First-principles data

Within EAM (force field), FeCo2Ni2Pt (space group Cm) (2 + 2 superlattice) is found to have a bulk elastic modulus of 181 GPa. Pt3Rh3Mg4In2 (space group P4/mmm) (1 + 1 superlattice) was studied in HSE12 (remark: doubtful), where its DOS near EF (about ±0.4 eV) equals 0.172 states/eV per atom. Within PBEsol, GeSiC (space group I-4m2) is found to have a calculated band-gap energy of 0.00 eV. NaAgCdSeS (space group P3m1) (3 + 3 superlattice) was studied in r²SCAN-L, where its formation energy from the elements equals -0.71 eV/atom. Fe3Ru (space group P6_3/mmc) was studied in PBEsol, where its formation energy from the elements equals 0.00 eV/atom. Within MVS, Ni2ZrTi (space group Pm) (superlattice, 1/1 stacking) is found to have a DOS near EF (about ±0.4 eV) of 0.788 states/eV per atom. Within PET-OMat-S (machine-learned potential), Nb2RuPt3 (space group R-3m) is found to have an elastic stiffness c44 of 102.3 GPa, a maximum phonon frequency at Γ (simulation cell) of 305.0 cm^-1, a Poisson's ratio (Voigt–Reuss–Hill average) of 0.295, a longitudinal sound speed in the polycrystalline material of 5.096 km/s, a polycrystalline shear wave velocity of 2.748 km/s and a Debye temperature derived from elastic moduli of 358.4 K. GdYRu2Pd2 (space group Imm2) (superlattice, 1/1 stacking) was studied in r²SCAN (remark: doubtful: it includes the strain energy of another functional's geometry), where its formation energy from the elements equals -0.50 eV/atom.